DFT results

LiV3O8 [P21/m] was studied in DFT (r2SCAN), where its highest Γ phonon frequency (with NAC) equals 1065 1/cm. ZrSiS [P4/nmm] was studied in r2SCAN+D4 (remark: the same as without the splitting, since it is a metal in r²SCAN+D4), where its highest Γ phonon frequency (with NAC) equals 348 1/cm. Within r2SCAN0, tetragonal Eu1 Pd2 Si2 [No. 139] (remark: the same as without the splitting, since it is a metal in r²SCAN0) is found to have a highest Γ phonon frequency (with NAC) of 363 1/cm. Within PBE+D3, rhombohedral chromic oxide [No. 167] is found to have a highest Γ phonon frequency (with NAC) of 661 1/cm. Within DFT-PBEsol, normal spinel ZFO (remark: the same as without the splitting, since it is a metal in PBEsol) is found to have a highest Γ phonon frequency (with NAC) of 693 1/cm. cadmium silicon diphosphide chalcopyrite was studied in revPBE, where its highest Γ phonon frequency (with NAC) equals 475 1/cm. Within DFT-PBE, monoclinic iron thiophosphate [No. 12] is found to have a highest Γ phonon frequency (with NAC) of 563 1/cm. orthorhombic bismuth trisulfide was studied in B3LYP, where its highest Γ phonon frequency (with NAC) equals 309 1/cm.